DFT results

| compound | space group | system | theory | remark | total spin magnetic moment of the cell [μ_B] | maximum atom-resolved spin moment [μ_B] |
|---|---|---|---|---|---|---|
| ordered BiSbS1.5Te1.5 | Cm, monoclinic | point defect Sn_{Bi} (next to 6 S), 1 in 6 | r2SCAN+D3(BJ) | doubtful | 0.333 | 0.065 |
| Ba2SnTiO6 | Fm-3m, cubic | point defect Ta_{Sn}, 1 in 4 | DFT (PBE) | doubtful | 0.185 | 0.043 |
| 2H graphite (C) | - | point defect P_{C} (site 1 of 2), 1 in 48 | rVV10 | doubtful | 0.281 | 0.017 |
| MnGa2S4 | I-4 | Zn substituting for Ga (site 2 of 2), 10% Zn | DFT (PBEsol) | - | 24 | 4.437 |
| InGaSSe | P-6m2 | P substituting for S, 1 in 8 | PBE0 | doubtful | 0.500 | 0.126 |
| WSTe | P-6m2, hexagonal | point defect V_{W} (q = 0) (next to 6 Te), 36-atom cell | r2SCAN meta-GGA | doubtful | 0.373 | 0.046 |
| In3Ga3P4As2 | P3m1, trigonal | point defect S_{As} (next to 4 In), 1 in 6 | PBE+D3 | doubtful | 0.000 | 0.000 |
| ordered In0.25Al0.75N | P3m1, trigonal | point defect V_{N} (q = 0) (site 2 of 4), 32-atom cell | DFT (PBEsol) | doubtful | 0.500 | 0.013 |